Calculations on intermetallic ZrNbAl$_3$Ga [R3m] with r²SCAN yield a density of 5.642 g/cm³, a mean distance to the nearest neighbour of 2.727 Å, a lattice constant a of 5.206 Å, a lattice constant c of 12.59 Å, a mean distance from Al to its 6 nearest neighbours of 2.596 Å and a mean distance from Ga to its 6 nearest neighbours of 2.582 Å.